r2SCAN+U run on Mg2FeTeO6 (P1, triclinic) finished: mean on-site interatomic force constant (IFC) for Mg = 169 N/m, mean on-site interatomic force constant (IFC) for Fe = 156 N/m, mean on-site interatomic force constant (IFC) for Te = 750 N/m, mean on-site interatomic force constant (IFC) for O = 226 N/m
r2SCAN meta-GGA run on Nd3NiGaS7 (P63, hexagonal) finished: mean on-site interatomic force constant (IFC) for Nd = 123 N/m, mean on-site interatomic force constant (IFC) for Ni = 80 N/m, mean on-site interatomic force constant (IFC) for Ga = 195 N/m, mean on-site interatomic force constant (IFC) for S = 118 N/m
r2SCAN meta-GGA run on Sr7Os4O19 (C2/m, monoclinic) finished: mean on-site interatomic force constant (IFC) for Sr = 89 N/m, mean on-site interatomic force constant (IFC) for Os = 697 N/m, mean on-site interatomic force constant (IFC) for O = 190 N/m
r2SCAN+U run on BiCrSnO6 (P42nm) finished: mean on-site interatomic force constant (IFC) for Bi = 449 N/m, mean on-site interatomic force constant (IFC) for Cr = 325 N/m, mean on-site interatomic force constant (IFC) for Sn = 398 N/m, mean on-site interatomic force constant (IFC) for O = 218 N/m
r2SCAN meta-GGA run on MgZnS2 (Cm, monoclinic) finished: mean on-site interatomic force constant (IFC) for Mg = 118 N/m, mean on-site interatomic force constant (IFC) for Zn = 106 N/m, mean on-site interatomic force constant (IFC) for S = 140 N/m
r2SCAN meta-GGA run on Eu2PdH4 (Pnma) finished: mean on-site interatomic force constant (IFC) for Eu = 74 N/m, mean on-site interatomic force constant (IFC) for Pd = 116 N/m, mean on-site interatomic force constant (IFC) for H = 46 N/m
r2SCAN meta-GGA run on Zn4MnSe5 (Cm, monoclinic) finished: mean on-site interatomic force constant (IFC) for Zn = 97 N/m, mean on-site interatomic force constant (IFC) for Mn = 107 N/m, mean on-site interatomic force constant (IFC) for Se = 134 N/m
r2SCAN meta-GGA run on YFe2Si2 (I4/mmm, tetragonal) finished: mean on-site interatomic force constant (IFC) for Y = 138 N/m, mean on-site interatomic force constant (IFC) for Fe = 149 N/m, mean on-site interatomic force constant (IFC) for Si = 184 N/m